Computed values

formula; symmetry; case; functional; remark; result
orthorhombic Nb4CN3; Fmm2, No. 42; -; rev-vdW-DF2; -; density of states within about 0.4 eV of the Fermi energy 0.361 states/eV per atom
orthorhombic TiSi3C4; Amm2, No. 38; -1% (001) biaxial strain; M08-SO; -; computed band gap 4.79 eV
trigonal VTiZrN3; P312, No. 149; -; PBEsol; -; "c13 174.9 GPa; c33 606.1 GPa; c44 148.1 GPa; max. atomic spin moment m_s 1.048 Bohr magnetons; Poisson's ratio from the Hill-averaged bulk and shear moduli 0.250; longitudinal wave velocity of the polycrystalline aggregate 8.743 km s⁻¹"
orthorhombic ZnRh2Hf; Immm, No. 71; -; SOGGA11; -; density of states within about 0.4 eV of the Fermi energy 0.313 states/eV per atom
rhombohedral Si3Ge11; R3m, No. 160; -; PBEsol; doubtful; electron band mass 0.05 m_e
monoclinic Ga2Cu2Se3S; C2, No. 5; pressure: 4 GPa; HSE06; -; V/N 20.2 Å^3/atom
monoclinic In2RbCsCl6; Cm, No. 8; -; r2SCAN; doubtful; hole eff. mass (directional harmonic avg.) 2.129 m_e
half-Heusler CuMgSb; -; lattice parameters set to MgRhSb values; r2SCAN; -; computed band gap 0.00 eV
monoclinic PtSn2NbTe8; P2/m, No. 10; -; r2SCAN+D3(BJ); -; average nearest-neighbor distance at the 3-coordinate Te site 2.861 Å
RbScZnBrCl5; P1; -; r2SCAN; -; ΔE_f -2.02 eV per atom
tetragonal AlGaNa2O4; I-4, No. 82; -; r2SCAN+D3(BJ); -; V/N 12.3 Å^3/atom
rhombohedral Rh3IrYCa; R3m, No. 160; -; vdW-DF-cx; -; V/N 17.4 Å^3/atom
rhombohedral Sr4Te3; R-3m, No. 166; under uniaxial strain of +2% in the [11-20] direction, other dimensions fixed; HSE06; -; "E_strained − E_unstrained 2.250 meV/atom; applied uniaxial stress (σ > 0 for tension) 0.868 GPa"
rhombohedral HfSc2CaO6; R-3, No. 148; -; GW (G0W0 from PBEsol); -; computed lowest direct band-gap energy E_dir 6.675 eV
Zr2S2SeTe; P3m1; +1% biaxial strain in the (0001) plane; LDA; -; "density of states within about 0.2 eV of the Fermi energy 0.264 states/eV per atom; E_strained − E_unstrained 2.039 meV/atom; mean in-plane stress σ_∥ (positive = tensile) 1.416 GPa"
Mg2Cd3Se5; R-3m; -; DD-r2SCANH; -; computed band gap 1.49 eV